formula	case	theory	result
gaseous YBr2(NH2)⁻	doublet, anion of: amidodibromoyttrium	ωB97X-D3(BJ)	Hirshfeld partial charge on yttrium 0.14 e; Hirshfeld partial charge on each bromine atom -0.40 e; Hirshfeld charge of the amido ligand -0.33 e; net Hirshfeld spin population at the Y site 0.93; Hirshfeld ρs per Br atom 0.03; Hirshfeld Nα − Nβ for the amido ligand 0.02
gaseous YMeCl2⁻	doublet, anion of: dichloro(methyl)yttrium	ωB97X-D3(BJ)	Hirshfeld partial charge on yttrium 0.19 e; Hirshfeld fragment charge of the CH3 ligand -0.39 e; Hirshfeld partial charge on each chlorine atom -0.40 e; net Hirshfeld spin population at the Y site 0.92; Hirshfeld spin on the Me ligand 0.04; Hirshfeld ρs per Cl atom 0.02
gaseous YI2⁺	singlet, cation of: yttrium diiodide	ωB97X-D3(BJ)	Hirshfeld partial charge on yttrium 1.07 e; Hirshfeld partial charge on each iodine atom -0.04 e
gaseous YO(OH)⁻	doublet, anion of: hydroxooxoyttrium	ωB97X-D3(BJ)	Hirshfeld partial charge on yttrium 0.13 e; Hirshfeld atomic charge of the terminal O on the Y centre -0.72 e; Hirshfeld charge on the OH ligand -0.41 e; net Hirshfeld spin population at the Y site 0.99; spin population (Hirshfeld) of the terminal oxygen attached to the central yttrium 0.00; OH ligand Hirshfeld spin population 0.01
gaseous YCl2⁻	singlet, anion of: yttrium dichloride	ωB97X-D3(BJ)	Hirshfeld partial charge on yttrium -0.13 e; Hirshfeld partial charge on each chlorine atom -0.44 e
gaseous YH(OEt)2⁻	doublet, anion of: diethoxohydridoyttrium	ωB97X-D3(BJ)	Hirshfeld partial charge on yttrium 0.12 e; Hirshfeld atomic charge of the terminal H on the Y centre -0.31 e; Hirshfeld charge on each ethoxo ligand -0.40 e; net Hirshfeld spin population at the Y site 0.93; spin population (Hirshfeld) of the terminal hydrogen attached to the central yttrium 0.02; Hirshfeld spin population on each ethoxo ligand 0.02
gaseous YCl3(OMe2)⁻	doublet, anion of: trichloro(dimethyl ether)yttrium	ωB97X-D3(BJ)	Hirshfeld partial charge on yttrium 0.17 e; minimum Hirshfeld charge on a single Cl atom -0.41 e; maximum Cl partial atomic charge (Hirshfeld) -0.39 e; Hirshfeld charge on the dimethyl ether ligand 0.02 e; net Hirshfeld spin population at the Y site 0.83; lowest integrated spin density on a single Cl atom (Hirshfeld partitioning) 0.01
gaseous YCl2(NEtMe)⁺	doublet, rearranged, cation of: dichloro(ethylmethylamido)yttrium	ωB97X-D3(BJ)	Hirshfeld partial charge on yttrium 0.88 e; Hirshfeld partial charge on each chlorine atom -0.23 e; net Hirshfeld spin population at the Y site 0.03; Hirshfeld ρs per Cl atom 0.01
gaseous Y(iPr-fmd)	name: (N,N'-diisopropylformamidinato)yttrium	ωB97X-D3(BJ)	Hirshfeld partial charge on yttrium 0.15 e; Hirshfeld charge on the N,N'-diisopropylformamidinato ligand -0.15 e
gaseous YHEt2	name: diethylhydridoyttrium	ωB97X-D3(BJ)	Hirshfeld partial charge on yttrium 0.68 e; Hirshfeld atomic charge of the terminal H on the Y centre -0.28 e; charge per ethyl group (Hirshfeld) -0.20 e
gaseous YCl2Br	name: bromodichloroyttrium	ωB97X-D3(BJ)	Hirshfeld partial charge on yttrium 0.84 e; Hirshfeld partial charge on each chlorine atom -0.29 e; Hirshfeld partial charge on bromine -0.27 e
gaseous YBr3	name: yttrium tribromide	ωB97X-D3(BJ)	Hirshfeld partial charge on yttrium 0.77 e; Hirshfeld partial charge on each bromine atom -0.26 e